OH-terminated amorphous SiO$_{2}$ (4.1 OH nm⁻²), reaction C6H15OSi* + H* → C6H16OSi at a full inhibitor layer of (tert-butyl)(dimethylamino)dimethylsilane (bound by SiMe2(tBu)(NMe2) + H* → SiC6H15* + C2H7N; 2.1 per nm²), in-plane cell area 1.45 nm² by transition-state theory on HSE06-D3(BJ)//r2SCAN+rVV10 (remark: r2SCAN+rVV10 missed its lab check on layers' densities and losses; one patch of a glass that a learned potential made; the adsorbed product is no minimum; the loss may only thin the layer; the products lie above the transition state; the slab has a lower form) → log10 of the net rate per site in s⁻¹, ignoring competing reactions (150 °C) -9.6, log10 of the net rate per site in s⁻¹, ignoring competing reactions (250 °C) -4.0, log10 of the net rate per site in s⁻¹, ignoring competing reactions (350 °C) -0.2, log10 of the net rate per site in s⁻¹, ignoring competing reactions (450 °C) 2.5